Computed values

r²SCAN run on V_Ga near the SiO₂/GaN interface on the polar faces of GaN, 5.9 Å into GaN from interface 1, Ga-face GaN (0001) / SiO₂, 4-fold N coordination (remark: one site in one model; one charge is only metastable; the defect moves or rebonds away from this site; not converged with the cell's size; an unsure charge correction; the same calculation in HSE06 missed its lab check) finished: Et − Ev (+4/+3), GaN = -0.32 eV